Computed values

- amorphous Ta2O5 surface with an OH density of 4.7 nm⁻², reaction [C2H5O]* + Hf(NMe2)4 → NMe2* + [C2H5O]Hf(NMe2)3 (Hf(NMe2)4 = tetrakis(dimethylamido)hafnium) at a full inhibitor layer of ethanol (bound by EtOH + OH* → C2H5O* + H2O; 4.7 per nm²), 1.27 nm² cell, gas at 10 Pa: transition-state theory on ωB97M-V//r²SCAN+rVV10 (remark: not checked against measurements; in the adsorbed product the ligand only bridges to the surface; one patch of a glass that a learned potential made; the slab has a lower form; with estimated vibrations) log10 of the desorption rate constant of the gaseous product in s⁻¹ at 250 °C 11.2
- amorphous InGaZnO4, In atom (bonded to 5 O; 3.55 Å from the defect) at an O vacancy (charge 0; the missing O was bonded to 2 In and 1 Ga; nearest metals Ga at 1.7 Å, In at 1.9 Å, In at 2.7 Å, In at 3.5 Å and In at 3.6 Å): r²SCAN (remark: not checked against measurements; a learned potential made the glass; with the core hole its sign may differ) In 1s binding energy shift in the initial-state approximation, relative to the In mean in the pristine film -0.28 eV, change in the atom's initial-state In 1s binding energy on introducing the defect -0.05 eV